Simulation summary

| formula | symmetry | method | result |
|---|---|---|---|
| Sr2SiSe4 | P21/m, No. 11 | r2SCAN+rVV10 | mean Bader charge (Sr) 1.54 e; mean Bader charge (Si) 2.27 e; mean Bader charge (Se) -1.34 e |
| ordered Rb0.5Li0.5PO3 | Fdd2, No. 43 | r2SCAN | mean Bader charge (Rb) 0.92 e; mean Bader charge (Li) 0.91 e; mean Bader charge (P) 3.86 e; mean Bader charge (O) -1.59 e |
| C6H16Cl2N4O10 | P21/c | r2SCAN+rVV10 | mean Bader charge (C) 0.75 e; mean Bader charge (H) 0.29 e; mean Bader charge (O) -1.09 e; mean Bader charge (N) -1.22 e; mean Bader charge (Cl) 3.31 e |
| BiSc4S2 | Cmcm, No. 63 | r2SCAN | mean Bader charge (Sc) 1.35 e; mean Bader charge (Bi) -1.83 e; mean Bader charge (S) -1.80 e |
| Gd4Na5Si4O16F | I-4, No. 82 | r2SCAN | mean Bader charge (Na) 0.89 e; mean Bader charge (Gd) 2.22 e; mean Bader charge (Si) 3.30 e; mean Bader charge (O) -1.61 e; mean Bader charge (F) -0.84 e |
| MnGaSe3 | Pnma | r2SCAN | mean Bader charge (Mn) 1.20 e; mean Bader charge (Ga) 1.06 e; mean Bader charge (Se) -0.75 e |
| Al16Ni3Hf4 | P4/mmm, No. 123 | r2SCAN | mean Bader charge (Hf) 0.96 e; mean Bader charge (Ni) -3.28 e; mean Bader charge (Al) 0.38 e |
| ZrSe | Pnma, No. 62 | r2SCAN | mean Bader charge (Zr) 1.34 e; mean Bader charge (Se) -1.34 e |
| VIrSe4 | Cm, No. 8 | r2SCAN+rVV10 | mean Bader charge (Ir) 0.13 e; mean Bader charge (V) 1.42 e; mean Bader charge (Se) -0.39 e |
| HgLa2I6 | P-31m, No. 162 | r2SCAN+rVV10 | mean Bader charge (La) 1.88 e; mean Bader charge (Hg) -0.02 e; mean Bader charge (I) -0.62 e |
| Au2AgCa3 | Cmmm, No. 65 | r2SCAN | mean Bader charge (Ca) 1.37 e; mean Bader charge (Ag) -1.11 e; mean Bader charge (Au) -1.50 e |
| β-dirubidium carbonate | - | r2SCAN | mean Bader charge (Rb) 0.88 e; mean Bader charge (C) 2.30 e; mean Bader charge (O) -1.35 e |
| In2Zr2Hf3 | C2/m, No. 12 | r2SCAN | mean Bader charge (Hf) 0.32 e; mean Bader charge (Zr) 0.72 e; mean Bader charge (In) -1.19 e |
| Au2Ag4La3 | C2/m, No. 12 | r2SCAN | mean Bader charge (La) 1.54 e; mean Bader charge (Ag) -0.60 e; mean Bader charge (Au) -1.11 e |
| Sr2Pd4Al5 | Pnma | r2SCAN | mean Bader charge (Sr) 1.37 e; mean Bader charge (Pd) -2.29 e; mean Bader charge (Al) 1.28 e |
| Zn3Y2 | Immm, No. 71 | r2SCAN | mean Bader charge (Y) 1.50 e; mean Bader charge (Zn) -1.00 e |